Relaxed structures from a DFT study of the reaction NMe2* → NMe* + CH3* (ligand's decomposition on a metal; following HNMe2 → NMe2* + H) on bare Pt(111)

They can include metastable forms and reference structures, such as a clean host or a free molecule. Learned potentials proposed many of the starting structures, and made any amorphous part.

A slab (C2H6NPt64), relaxed in r2SCAN+rVV10 with the first 32 atoms held:
73
Lattice="11.1024 0 0 -5.5512 9.615 0 0 0 22.5" pbc="T T F"
Pt 0 1.602 6
Pt 2.776 1.602 6
Pt 5.551 1.602 6
Pt 8.327 1.602 6
Pt -1.388 4.006 6
Pt 1.388 4.006 6
Pt 4.163 4.006 6
Pt 6.939 4.006 6
Pt -2.776 6.41 6
Pt 0 6.41 6
Pt 2.776 6.41 6
Pt 5.551 6.41 6
Pt -4.163 8.814 6
Pt -1.388 8.814 6
Pt 1.388 8.814 6
Pt 4.163 8.814 6
Pt 1.388 0.801 8.266
Pt 4.163 0.801 8.266
Pt 6.939 0.801 8.266
Pt 9.715 0.801 8.266
Pt 0 3.205 8.266
Pt 2.776 3.205 8.266
Pt 5.551 3.205 8.266
Pt 8.327 3.205 8.266
Pt -1.388 5.609 8.266
Pt 1.388 5.609 8.266
Pt 4.163 5.609 8.266
Pt 6.939 5.609 8.266
Pt -2.776 8.012 8.266
Pt 0 8.012 8.266
Pt 2.776 8.012 8.266
Pt 5.551 8.012 8.266
Pt 8.333 0.032 10.538
Pt 1.391 2.403 10.503
Pt 4.172 2.409 10.5
Pt 6.944 2.412 10.527
Pt 9.708 2.406 10.533
Pt -2.772 4.802 10.53
Pt -0.028 4.789 10.543
Pt 2.78 4.806 10.498
Pt -1.387 7.208 10.5
Pt 1.398 7.21 10.495
Pt 4.183 7.196 10.529
Pt 6.924 7.198 10.538
Pt -2.775 9.608 10.507
Pt 0.005 9.613 10.502
Pt 5.552 9.612 10.503
Pt 5.586 4.813 10.582
Pt 0.041 1.579 12.776
Pt 2.783 1.598 12.791
Pt 5.521 1.573 12.776
Pt 1.418 4.008 12.79
Pt 4.146 3.996 12.789
Pt 0.024 6.425 12.791
Pt 2.779 6.406 12.789
Pt -2.759 6.456 12.776
Pt -4.148 8.82 12.79
Pt -1.379 8.811 12.794
Pt 1.387 8.789 12.79
Pt 4.174 8.789 12.784
Pt 8.331 1.502 12.891
Pt 6.87 4.044 12.863
Pt -1.295 4.053 12.888
Pt 5.547 6.427 13.002
N 8.333 3.206 13.944
C 5.527 6.488 15.056
C 8.325 3.214 15.399
H 5.448 5.462 15.417
H 6.455 6.951 15.391
H 4.666 7.075 15.377
H 7.429 2.701 15.757
H 9.214 2.7 15.77
H 8.325 4.248 15.753

A slab (C2H6NPt64), relaxed in r2SCAN+rVV10 with the first 32 atoms held:
73
Lattice="11.1024 0 0 -5.5512 9.615 0 0 0 22.5" pbc="T T F"
Pt 0 1.602 6
Pt 2.776 1.602 6
Pt 5.551 1.602 6
Pt 8.327 1.602 6
Pt -1.388 4.006 6
Pt 1.388 4.006 6
Pt 4.163 4.006 6
Pt 6.939 4.006 6
Pt -2.776 6.41 6
Pt 0 6.41 6
Pt 2.776 6.41 6
Pt 5.551 6.41 6
Pt -4.163 8.814 6
Pt -1.388 8.814 6
Pt 1.388 8.814 6
Pt 4.163 8.814 6
Pt 1.388 0.801 8.266
Pt 4.163 0.801 8.266
Pt 6.939 0.801 8.266
Pt 9.715 0.801 8.266
Pt 0 3.205 8.266
Pt 2.776 3.205 8.266
Pt 5.551 3.205 8.266
Pt 8.327 3.205 8.266
Pt -1.388 5.609 8.266
Pt 1.388 5.609 8.266
Pt 4.163 5.609 8.266
Pt 6.939 5.609 8.266
Pt -2.776 8.012 8.266
Pt 0 8.012 8.266
Pt 2.776 8.012 8.266
Pt 5.551 8.012 8.266
Pt 8.332 0.032 10.539
Pt 1.391 2.404 10.502
Pt 4.171 2.409 10.5
Pt 6.944 2.412 10.527
Pt 9.708 2.407 10.533
Pt -2.772 4.802 10.53
Pt -0.028 4.789 10.543
Pt 2.781 4.806 10.498
Pt -1.387 7.209 10.5
Pt 1.399 7.209 10.496
Pt 4.183 7.196 10.529
Pt 6.924 7.199 10.538
Pt -2.775 9.609 10.507
Pt 0.005 9.613 10.501
Pt 5.552 9.612 10.503
Pt 5.586 4.812 10.582
Pt 0.041 1.579 12.775
Pt 2.783 1.598 12.792
Pt 5.52 1.572 12.776
Pt 1.418 4.008 12.79
Pt 4.145 3.996 12.789
Pt 0.023 6.425 12.792
Pt 2.779 6.406 12.79
Pt -2.759 6.456 12.774
Pt -4.148 8.82 12.791
Pt -1.379 8.812 12.794
Pt 1.387 8.788 12.79
Pt 4.174 8.789 12.783
Pt 8.331 1.504 12.89
Pt 6.87 4.043 12.863
Pt -1.295 4.053 12.887
Pt 5.547 6.427 13.002
N 8.333 3.206 13.944
C 5.534 6.483 15.057
C 8.324 3.213 15.399
H 5.337 5.472 15.416
H 6.51 6.835 15.393
H 4.748 7.165 15.38
H 7.431 2.694 15.756
H 9.217 2.706 15.769
H 8.316 4.247 15.754

A slab (C2H6NPt64), relaxed in r2SCAN+rVV10 with the first 32 atoms held:
73
Lattice="11.1024 0 0 -5.5512 9.615 0 0 0 22.5" pbc="T T F"
Pt 0 1.602 6
Pt 2.776 1.602 6
Pt 5.551 1.602 6
Pt 8.327 1.602 6
Pt -1.388 4.006 6
Pt 1.388 4.006 6
Pt 4.163 4.006 6
Pt 6.939 4.006 6
Pt -2.776 6.41 6
Pt 0 6.41 6
Pt 2.776 6.41 6
Pt 5.551 6.41 6
Pt -4.163 8.814 6
Pt -1.388 8.814 6
Pt 1.388 8.814 6
Pt 4.163 8.814 6
Pt 1.388 0.801 8.266
Pt 4.163 0.801 8.266
Pt 6.939 0.801 8.266
Pt 9.715 0.801 8.266
Pt 0 3.205 8.266
Pt 2.776 3.205 8.266
Pt 5.551 3.205 8.266
Pt 8.327 3.205 8.266
Pt -1.388 5.609 8.266
Pt 1.388 5.609 8.266
Pt 4.163 5.609 8.266
Pt 6.939 5.609 8.266
Pt -2.776 8.012 8.266
Pt 0 8.012 8.266
Pt 2.776 8.012 8.266
Pt 5.551 8.012 8.266
Pt 5.555 0.038 10.549
Pt 8.325 0.02 10.536
Pt 1.387 2.405 10.497
Pt 4.179 2.405 10.528
Pt 9.697 2.395 10.536
Pt -0.004 4.804 10.494
Pt 2.806 4.79 10.537
Pt 5.558 4.793 10.528
Pt 8.295 4.784 10.55
Pt -4.159 7.206 10.502
Pt -1.385 7.209 10.497
Pt 1.389 7.216 10.495
Pt 4.161 7.21 10.498
Pt -5.549 9.613 10.506
Pt -2.769 9.614 10.502
Pt 6.952 2.396 10.569
Pt 0.02 1.601 12.781
Pt 2.747 1.575 12.772
Pt -1.354 4.014 12.79
Pt 1.368 4.009 12.789
Pt -2.755 6.423 12.793
Pt 0.003 6.407 12.793
Pt 2.763 6.425 12.79
Pt 5.561 6.447 12.773
Pt -4.156 8.808 12.791
Pt -1.39 8.788 12.793
Pt 1.397 8.78 12.79
Pt 4.173 8.797 12.781
Pt 5.554 1.508 12.897
Pt 7.022 4.049 12.897
Pt 4.076 4.057 12.862
Pt 8.392 1.564 12.981
N 5.528 3.218 13.944
C 8.533 1.487 15.03
H 9.457 0.981 15.309
H 7.673 0.929 15.404
H 8.542 2.512 15.403
C 5.456 3.257 15.397
H 4.53 2.778 15.724
H 5.467 4.298 15.728
H 6.31 2.729 15.825

A slab (C2H6NPt64), relaxed in r2SCAN+rVV10 with the first 32 atoms held:
73
Lattice="11.1024 0 0 -5.5512 9.615 0 0 0 22.5" pbc="T T F"
Pt 0 1.602 6
Pt 2.776 1.602 6
Pt 5.551 1.602 6
Pt 8.327 1.602 6
Pt -1.388 4.006 6
Pt 1.388 4.006 6
Pt 4.163 4.006 6
Pt 6.939 4.006 6
Pt -2.776 6.41 6
Pt 0 6.41 6
Pt 2.776 6.41 6
Pt 5.551 6.41 6
Pt -4.163 8.814 6
Pt -1.388 8.814 6
Pt 1.388 8.814 6
Pt 4.163 8.814 6
Pt 1.388 0.801 8.266
Pt 4.163 0.801 8.266
Pt 6.939 0.801 8.266
Pt 9.715 0.801 8.266
Pt 0 3.205 8.266
Pt 2.776 3.205 8.266
Pt 5.551 3.205 8.266
Pt 8.327 3.205 8.266
Pt -1.388 5.609 8.266
Pt 1.388 5.609 8.266
Pt 4.163 5.609 8.266
Pt 6.939 5.609 8.266
Pt -2.776 8.012 8.266
Pt 0 8.012 8.266
Pt 2.776 8.012 8.266
Pt 5.551 8.012 8.266
Pt 0.005 0.003 10.506
Pt 2.788 0.001 10.498
Pt 5.571 0.045 10.533
Pt 8.333 0.017 10.506
Pt -1.386 2.409 10.499
Pt 1.395 2.414 10.498
Pt 4.179 2.413 10.524
Pt 0.013 4.818 10.489
Pt 2.825 4.802 10.534
Pt -4.158 7.209 10.499
Pt -1.371 7.217 10.49
Pt 1.407 7.222 10.496
Pt 4.181 7.208 10.506
Pt 6.942 2.443 10.589
Pt 5.587 4.79 10.588
Pt 8.301 4.792 10.551
Pt 5.563 1.508 12.848
Pt 0.019 1.61 12.787
Pt 2.748 1.586 12.766
Pt 8.374 1.603 12.79
Pt -1.313 4.029 12.754
Pt 1.391 4.022 12.783
Pt 4.088 4.063 12.848
Pt 0.032 6.428 12.791
Pt 2.783 6.442 12.794
Pt -2.718 6.462 12.753
Pt 5.575 6.45 12.79
Pt -4.146 8.826 12.787
Pt -1.372 8.807 12.782
Pt 1.419 8.803 12.794
Pt 4.183 8.825 12.79
Pt 7.125 4.113 13.233
N 5.471 3.158 13.969
C 7.76 4.482 15.166
H -2.398 5.025 15.176
C 5.168 2.984 15.385
H 4.225 2.442 15.474
H 6.985 5.078 15.647
H 7.883 3.515 15.651
H 5.96 2.408 15.87
H 5.071 3.957 15.871
